Computed values

| Compound | Case | Theory | Remark | Adsorption energy for molecular (undissociated) adsorption, negative if favorable [eV] |
|---|---|---|---|---|
| amorphous MoO3 with 4.1 × 10¹⁴ OH/cm² (model of Mo native oxide) | H2O adsorbed on a full inhibitor layer of butylphosphonic acid (bound by BuPO3H2 + OH* → PC4H10O3* + H2O; 3.4 per nm²), slab cell with a surface area of 1.46 nm² | rev-vdW-DF2//r²SCAN+rVV10 | r2SCAN+rVV10 missed its lab check on layers' densities and losses; one patch of a glass that a learned potential made | -0.42 |
| clean (100) surface of TiN | bis(ethylcyclopentadienyl)ruthenium adsorbed on a full inhibitor layer of octylphosphonic acid (bound by OctPO3H2 → PC8H18O3* + ½ H2; 5.0 per nm²), slab cell with a surface area of 1.78 nm² | rev-vdW-DF2//r²SCAN+rVV10 | not checked against measurements; its electronic state is in doubt | -0.44 |
| pristine W(110) | isopropoxodimethylaluminium adsorbed on a full inhibitor layer of aniline (bound by aniline → C6H6N* + ½ H2; 2.7 per nm²), slab cell with a surface area of 1.48 nm² | optB88-vdW//r²SCAN+rVV10 | not checked against measurements | -1.31 |
| pristine Ru(0001) | HfCl4 adsorbed on a full inhibitor layer of 1,3-diisopropylimidazol-2-ylidene (bound by IiPr → C9H15N2* + ½ H2; 1.9 per nm²), less one molecule per cell,, slab cell with a surface area of 1.57 nm² | rev-vdW-DF2//r²SCAN+rVV10 | not checked against measurements | -2.74 |
| clean a-Al2O3 surface | bis(ethylcyclopentadienyl)ruthenium adsorbed on a full inhibitor layer of aniline (bound by aniline → C6H6N* + H*; 2.7 per nm²), less one molecule per cell,, slab cell with a surface area of 1.11 nm² | rev-vdW-DF2//r²SCAN+rVV10 | not checked against measurements; crowded by its periodic images; one patch of a glass that a learned potential made | -1.16 |
| OH-terminated amorphous SiO2 (4.1 OH nm⁻²) | tris(methylcyclopentadienyl)yttrium adsorbed on a full inhibitor layer of (dimethylamino)trimethylsilane (bound by SiMe3(NMe2) + H* → SiC3H9* + C2H7N; 2.8 per nm²), slab cell with a surface area of 1.45 nm² | HSE06-D3(BJ)//r²SCAN+rVV10 | not checked against measurements; one patch of a glass that a learned potential made; the slab has a lower form | -0.81 |
| clean a-HfO2 surface | methoxo(methyl)bis(methylcyclopentadienyl)hafnium adsorbed, slab cell with a surface area of 1.19 nm² | optB88-vdW//r²SCAN+rVV10 | not checked against measurements; crowded by its periodic images; one patch of a glass that a learned potential made; the adsorbed molecule has a nearly broken bond | -2.79 |
| bare Cu(100) | MoCl5 adsorbed on a full inhibitor layer of aniline (bound by aniline → C6H6N* + ½ H2; 3.9 per nm²), less one molecule per cell,, 1.01 nm² cell | rev-vdW-DF2//r²SCAN+rVV10 | not checked against measurements; the inhibitors move aside, over an unknown barrier | -2.94 |
| wurtzite CoO(0001) with 5.7 bridging OH per nm² (a model of cobalt's native oxide) | MoO2Cl2 adsorbed on a full inhibitor layer of butylphosphonic acid (bound by BuPO3H2 → PC4H10O3* + H*; 2.8 per nm²), less one molecule per cell,, 1.40 nm² cell | rev-vdW-DF2//r²SCAN+rVV10 | not checked against measurements; includes a rearrangement of the surface; this method nearly closes the oxide's gap | -1.83 |
| amorphous Si3N4 slab terminated by F (4.3 per nm²) and NH (4.3 per nm²) | tetrakis(ethylmethylamido)hafnium adsorbed, slab cell with a surface area of 1.16 nm² | rev-vdW-DF2//r²SCAN+rVV10 | not checked against measurements; crowded by its periodic images; one patch of a glass that a learned potential made; the slab has a lower form | -1.11 |
| pristine Mo(110) | Si(NCO)4 adsorbed on a full inhibitor layer of (dimethylamino)trimethylsilane (bound by SiMe3(NMe2) → SiC5H14N* + ½ H2; 2.0 per nm²), slab cell with a surface area of 1.54 nm² | r²SCAN+rVV10 | not checked against measurements; it binds more strongly between the inhibitors | -0.62 |